* SiCl2F_ad → SiClF_ad + Cl_ad on TiSi2(021) (C49 phase, Si termination, axes b > c > a): rev-vdW-DF2 (remark: not checked against measurements) ΔE_rxn (species adsorbed separately) -0.57 eV